First-principles data

Compound  Symmetry  System  Theory  Remark  Result
ScPd2Cu  I4/mmm, #139  (100) face, 10.1 Å thick film  HSEsol  doubtful: it includes the strain energy of another functional's geometry  γ_surf 1.78 J m-2
NaMoO3F  P21/m, #11  -  r2SCAN  -  mean atomic volume 13.4 Å3/atom
Sn4Ge4Se5Te3  Pm  -  r²SCAN+rVV10  -  E_f -0.25 eV/atom
Ga6PSb3As2  C2, #5  -  HSE06  -  density 5.262 g/cc; ⟨dNN⟩ 2.495 Å; cell parameter a 13.15 Å; b-axis length 5.870 Å; c 8.316 Å; β angle of the conventional unit cell 108.6 degrees
Ba3Sr2Al5Sn  P-6m2  neutral Sr vacancy, 33-atom cell  r2SCAN  -  mean radial displacement of the defect's first coordination shell (positive outward) -0.089 Å; displacement d_max of the most displaced host atom 0.567 Å
Pd2ZnSi2  C2/m, #12  -  HSE12  -  average DOS within approximately ±0.4 eV of the Fermi level 0.234 states/eV per atom
Y5S6  C2/m, #12  neutral yttrium monovacancy (site 2 of 3), 33 atoms/cell  PBEsol  -  average DOS within approximately ±0.4 eV of the Fermi level 0.288 states/eV per atom
BaYPt2  P4/mmm, #123  (110) face, 10.1 Å thick film  HSE06  doubtful: it includes the strain energy of another functional's geometry  γ_surf 0.67 J m-2